Task: estimate the DFT-HSE06 result for NbSiBi (P4/nmm).
Answer: lowest optical phonon at the zone centre (negative if imaginary) 87.18 cm⁻¹